Calculated properties

[PBEsol ΔSCF on r2SCAN+rVV10 geometries] (101)-oriented α-cristobalite SiO₂ with surface concentrations of 2.4 × 10¹⁴ OSi(CH3)3/cm² and 2.4 × 10¹⁴ OH/cm², O atom (in a molecule with no bond to the surface; bonded to H and C; accepting an H bond from O, donating an H bond to O) of intact adsorbed iPrOH, at a coverage of 0.61/nm² (remark: its lab check passed, but had no case like this; one of several forms of this termination): O 1s binding energy (referenced to the vacuum level of the adsorbate-free surface, calibrated to one measured line) = 537.49 eV, O 1s binding energy shift relative to the substrate peak = 0.26 eV
[transition-state theory on optB88-vdW//r2SCAN+rVV10 (no better than guessing on published processes)] clean Ru(0001) compared with amorphous SiO₂ with an OH density of 4.1 nm⁻², initial uptake of tricarbonyl(trimethylenemethane)ruthenium with no inhibitor, precursor partial pressure 10 Pa (remark: r2SCAN+rVV10 missed its lab check on sticking probabilities; first steps on ideal surfaces, not a film's selectivity; one patch of a glass that a learned potential made; the reference surface relaxed to a lower form; the slab has a lower form; this approach missed its lab check on selectivity; uptake on Ru(0001) may be too high): log10[uptake rate on Ru(0001) / uptake rate on SiO₂] at 150 °C = 4.6
[HSE06 on r2SCAN+rVV10 geometries] a free-standing (100) film of 6 cation layers cut from rock salt (Fm-3m) MgO, bare (remark: not checked against measurements; the k-mesh can miss a band edge): bulk-referenced electron affinity (average of the two surfaces) = -0.56 eV
[ωB97X-D3(BJ)] gaseous BMe2(NCO), name: (isocyanato)dimethylborane: zero-point vibrational energy = 2.488 eV
[DFT-PBEsol] aluminum (Fm-3m), Cr solute substituting for Al at the edge dislocation with Burgers vector 1/2⟨110⟩, dislocation with b = 1/2⟨110⟩ lying along ⟨112⟩ in the (111) slip plane, defect–image distance 9.8 Å along the line (remark: the same calculation in r2SCAN missed its lab check): dislocation binding energy E_b (E_b > 0 means attraction) = 0.09 eV
[r2SCAN+rVV10] a free-standing (110) film of 3 cation layers cut from zinc blende (F-43m) GaN, indexed on a 4.5 × 4.5 × 4.5 Å cell, bare (remark: not checked against measurements): distance between cation planes 1 and 2, counting inward from the surface (average of top and bottom faces) = 1.433 Å
[DFT-HSE06] Li-substituted wurtzite ZnO, 8.33% on cation sites, with 4.17% of O sites vacant to compensate, unstressed, disorder represented by a single Zn₄₄Li₄O₄₆ quasirandom cell (remark: not checked against measurements): open-circuit longitudinal sound velocity along the c axis = 6.24 km s⁻¹
[r2SCAN ΔSCF on r2SCAN+rVV10 geometries] hydroxylated β-Ga2O3(010), with 5.8 terminal OH and 5.8 bridging OH per nm², Cl atom (in ClMoO2; bonded to Mo) of the adsorbed product of the step O-H* + MoO2Cl2 → O-MoO2Cl* + HCl, coverage 0.73 per nm² (remark: its lab check passed, but had no case like this; the product may have lower forms): Cl 2p3/2 binding energy (referenced to the vacuum level of the adsorbate-free surface, calibrated to one measured line) = 204.15 eV
[RPBE on r2SCAN geometries] zirconium nitride (Fm-3m), substitutional aluminum impurity at the zirconium site (AlZr), rich limits from the elemental reference phases or the onset of spontaneous vacancy formation, neglecting secondary compound phases (remark: not checked against measurements): solution energy of Al under Zr-rich conditions, relative to bulk Al = 1.87 eV, solution energy of Al under N-rich conditions, relative to bulk Al = -0.10 eV
[LAK on r2SCAN geometries] amorphous InGaZnO4, H atom (neighbours Ga at 1.55 Å (which has 3 O); nearest O at 2.71 and 2.74 Å) at an O vacancy holding one H (charge -1; as H on metal; the missing O was bonded to 2 Ga and 1 Zn; nearest metals Ga at 1.6 Å, Zn at 1.6 Å, Ga at 1.9 Å, Zn at 3.6 Å and Ga at 3.8 Å) (remark: such values missed their lab check, which had only other elements; a learned potential made the glass; metals trap two of the electrons, and in HSE06 such forms are almost never as stable as charge +1; includes a lasting rearrangement of the glass): ²H QCC (C_Q) = 0.082 MHz, electric field gradient asymmetry parameter = 0.01
[CCSD(T)//PBE0-D3(BJ)] the gas-phase reaction SiH2I2 + HF → SiH2FI + HI (remark: not checked against measurements; the barrier from the reactants' complex may be much higher): Δ‡H (one step, 298 K, from separated reactants) = 110.1 kJ mol⁻¹
[optB88-vdW//rev-vdW-DF2] reaction Al(N(CH3)2)2(acac)* → Al(N(CH3)2)2* + acac* on Al-terminated θ-CuAl2(001), acac: acetylacetonate (remark: this method puts whole depositions too far uphill; the surface itself rearranges): reaction energy E_rxn, non-interacting separate adsorbates = -0.09 eV
[r2SCAN-D4//ωB97X-D3(BJ)] gas-phase dissociative ionization e⁻ + n-Si4H10 → SiH3SiH2SiH2SiH2 + H⁺ + 2 e⁻, parent molecule: tetrasilane (remark: not checked against measurements): thermodynamic threshold (T = 0 K) = 17.16 eV
[DFT-r2SCAN] amorphous In-Zn-O with In:Zn = 2:1, In atom (neighbours O at 2.12, 2.14, 2.16 and 2.20 Å; nearest metal Zn at 2.88 Å; 2.07 Å from the defect) with the most spin in its sphere at an O vacancy (charge +1; the missing O was bonded to 1 In and 2 Zn; nearest metals Zn at 1.8 Å, In at 2.1 Å, Zn at 2.5 Å, In at 3.5 Å and In at 3.5 Å) (remark: a learned potential made the glass; this form is never the stable one in HSE06): local s spin magnetization inside the PAW sphere = 0.076 electrons, p-orbital spin population in the atom's PAW sphere = 0.084 electrons, d-orbital spin population in the atom's PAW sphere = 0.010 electrons
[optB88-vdW//rev-vdW-DF2] reaction Ru(acac)2(CO)2(g) + 4 Al(CH3)2Cl(g) + H2(g) → RuAl2(s) + 2 Al(CH3)Cl2(g) + 2 CH3CCC(CH3)O(g) + 2 CO(g) + 6 CH3(g) + 2 H2O(g), acac: acetylacetonate (remark: this method missed its lab check, putting depositions too far uphill): ΔE_elec of reaction = 15.25 eV, Δ_rG at 200 °C, p_i = 1 bar for every gas = 8.68 eV, Δ_rG at 300 °C, p_i = 1 bar for every gas = 7.46 eV, Δ_rG at 400 °C, p_i = 1 bar for every gas = 6.25 eV
[RPBE on rescaled rev-vdW-DF2 geometries] CsCl-type RuSi(110) slab with one Ag-for-Ru substitution 2.2 Å below its Ru/Si-terminated surface (remark: the same calculation in rev-vdW-DF2 missed its lab check on pure metals; reference state: run without spin, though it may be magnetic): impurity segregation energy, E(this site) − E(same site type 4.2 Å deep) = -0.60 eV